With r2SCAN with HSE06 band edges, we obtain for F-site Se in alpha-AlF₃ (with the pure elements as reservoirs) (remark: not checked against measurements) a formation energy with Fermi level in mid gap of 7.87 eV and a most stable charge with Fermi level in mid gap of 0.00 e.
Calculations on Zn-site Y in ordered Mg₀.₁₂₅Zn₀.₈₇₅Se [F-43m] (an ordered alloy, on the 4b site with 4 Se neighbours at a mean 2.47 Å, with the pure elements as reservoirs) with rev-vdW-DF2 with HSE06 band edges (remark: not checked against measurements) yield a formation energy with Fermi level in mid gap of -1.69 eV and a most stable charge with Fermi level in mid gap of 1 e.
Calculations on Zn-site Co in ordered Mg₀.₅Zn₀.₅Se [P-4m2] (an ordered alloy, with the pure elements as reservoirs) with r2SCAN+rVV10 with HSE06 band edges (remark: not checked against measurements) yield a formation energy with Fermi level in mid gap of 1.20 eV and a most stable charge with Fermi level in mid gap of 0.00 e.
With DFT-HSE06, we obtain for Cu at an interstitial site in ordered Ga₀.₇₅Al₀.₂₅P [P-43m] (an ordered alloy, with the pure elements as reservoirs) (remark: a lower state may be missing; not checked against measurements) a formation energy with Fermi level in mid gap of 1.35 eV, a most stable charge with Fermi level in mid gap of 1 e, a formation energy with Fermi level at valence band top (charge +1) of 0.21 eV and a formation energy with Fermi level at valence band top (charge 0) of 2.35 eV.
With r2SCAN+rVV10 with HSE06 band edges, we obtain for Sb-site Sn in ordered Ga₀.₅Al₀.₅Sb [P-4m2] (an ordered alloy, with the pure elements as reservoirs) (remark: not checked against measurements) a formation energy with Fermi level in mid gap of 0.87 eV and a most stable charge with Fermi level in mid gap of -1 e.
With rev-vdW-DF2 with HSE06 band edges, we obtain for Si-site Pb in hafnon (HfSiO₄) (with the pure elements as reservoirs) (remark: not converged with the cell's size; not checked against measurements) a formation energy with Fermi level in mid gap of 9.55 eV and a most stable charge with Fermi level in mid gap of 0.00 e.
With DFT-HSE06, we obtain for Sb-site Y in BiSbTe₃ [P2/m] (an ordered alloy, with the pure elements as reservoirs) (remark: an unsure finite-size correction; a hybrid suits this metal reservoir poorly; not checked against measurements) a formation energy with Fermi level in mid gap of -3.76 eV, a most stable charge with Fermi level in mid gap of 0.00 e and a formation energy with Fermi level at valence band top (charge 0) of -3.76 eV.
Calculations on Zn-site In in ordered Mg₀.₅Zn₀.₅O [Pmc2₁] (an ordered alloy, with the pure elements as reservoirs) with r2SCAN with HSE06 band edges (remark: not checked against measurements) yield a formation energy with Fermi level in mid gap of -0.37 eV and a most stable charge with Fermi level in mid gap of 1 e.
With r2SCAN with HSE06 band edges, we obtain for Ti-site Li in rhombohedral TiBaO₃ [R3m] (with the pure elements as reservoirs) (remark: not checked against measurements) a formation energy with Fermi level in mid gap of 6.35 eV and a most stable charge with Fermi level in mid gap of -3 e.
Calculations on B-site vanadium in Al₇BN₈ [Cm] (an ordered alloy, with the pure elements as reservoirs) with r2SCAN with HSE06 band edges (remark: not checked against measurements) yield a formation energy with Fermi level in mid gap of -1.02 eV and a most stable charge with Fermi level in mid gap of 0.00 e.